DFT results

1. monoclinic Ag$_8$Al$_3$ (C2/m, no. 12), (001) slab, d$_{slab}$ = 10.1 Å: LDA (VWN) (remark: doubtful: it includes the strain energy of another functional's geometry) surface energy 1.43 J/m²
2. orthorhombic La$_2$RuFeSi$_4$ (Amm2, no. 38), neutral Ru vacancy defect, 32-atom supercell, referenced to the pure elements: GGA-PBEsol formation energy 2.00 eV
3. hexagonal Sr$_3$Ca$_2$Sb$_3$ (P6$_3$/mcm, no. 193), Ba substitutional on Ca, 1 in every 8 substituted: r2SCAN meta-GGA substitution energy 0.00 eV
4. CdCN2 (I-42d), (110) surface, 13.8 Å film: HSE06 hybrid DFT electron affinity 3.25 eV
5. PdAg2GaF6 (P-1), (110) surface, 12.9 Å film: GGA-PBEsol (remark: doubtful: the cells may differ in a second way, such as a distortion that only some of them made, so their differences needn't come from the stated change) work function 6.27 eV
6. tetragonal ordered Sr$_3$In$_{0.5}$Al$_{0.5}$ (I4/mmm, no. 139), (100) slab, d$_{slab}$ = 8.6 Å: HSE06 hybrid DFT work function 2.80 eV
7. beta-YbBO$_3$, Ga substitutional on B, 1 in every 8 substituted: HSE06 hybrid DFT (remark: doubtful: it includes the strain energy of another functional's geometry) substitution energy 3.25 eV
8. tetragonal Hf$_3$Cu (P4/mmm, no. 123), (110) slab, d$_{slab}$ = 11.0 Å: rVV10 work function 4.24 eV
9. Ba5V5O14 (P-3m1), Hf substituting for V (site 2 of 3), 1 in 5: GGA-PBEsol (remark: doubtful) substitution energy -1.71 eV
10. monoclinic Ga$_5$AlSb$_6$ (Pm, no. 6): LMBJ theoretical widest gap near the Fermi level 0.890 eV, theoretical gap between filled and empty levels 0.890 eV
11. CaAg2Zn2 (I4/mmm), (100) surface, 6.3 Å film: r2SCAN meta-GGA theoretical band gap 0.00 eV
12. tetragonal Pd$_4$Au$_4$Ag (I4/mmm, no. 139): r2SCAN+SOC density of states within about 0.2 eV of the Fermi level 0.526 states/eV per atom
13. orthorhombic Zr$_2$Co$_2$Al (Immm, no. 71), neutral Zr vacancy defect, simulation box of 30 atoms: BEEF-vdW density of states within about 0.4 eV of the Fermi level 0.903 states/eV per atom
14. tetragonal VWCr$_2$ (P4/mmm, no. 123): r2SCAN meta-GGA lattice constant a 4.182 Å, lattice constant c 2.964 Å
15. tetragonal TlCdF$_2$Cl (P4mm, no. 99): r2SCAN+rVV10 lattice constant a 4.413 Å, lattice constant c 5.310 Å
16. rhombohedral Sc$_4$Pd$_2$AuIn (R-3m, no. 166), (11-20) slab, d$_{slab}$ = 11.8 Å: SCAN+rVV10 (remark: doubtful: it includes the strain energy of another functional's geometry) surface energy 1.37 J/m²
17. LaCoSb2 (P4/nmm), (100) surface, 4.3 Å film: PBEsol+DMFT largest lasting moment of a d shell in the paramagnet 0.221 μB, largest instantaneous moment of a d shell 1.417 μB
18. GaAlAsSb (R3m), (11-20) surface, 4.2 Å film: r2SCAN+D4 surface energy 0.60 J/m²
19. tetragonal Cu$_8$Ni$_4$InSn$_3$ (I4mm, no. 107): HSE06 hybrid DFT (remark: doubtful: it relaxed to a cell whose proportions differ from the given one's by over 8%) volume 13.7 Å³ per atom
20. orthorhombic ScPtGaAl (Cmc2$_1$, no. 36), Cd substitutional on Al, 1 in every 8 substituted: HSE06 hybrid DFT (remark: doubtful: it includes the strain energy of another functional's geometry) substitution energy 1.36 eV
21. Hf2CoAl8 (P4/mmm), neutral Al vacancy (site 2 of 3), 33-atom cell: GGA-PBEsol density of states within about 0.4 eV of the Fermi level 0.369 states/eV per atom
22. orthorhombic Ti$_2$MoAl$_3$ (Cmmm, no. 65), (100) slab, d$_{slab}$ = 6.1 Å: GGA-PBEsol work function 4.31 eV
23. B11 TiAg, Pb substitutional on Ti, 1 in every 16 substituted: mBEEF density of states within about 0.4 eV of the Fermi level 0.552 states/eV per atom
24. rhombohedral Ir$_2$CoPt (R3m, no. 160): MACE-MPA-0 (machine-learned potential) lowest optical phonon at the zone centre (negative if imaginary) 61.60 cm⁻¹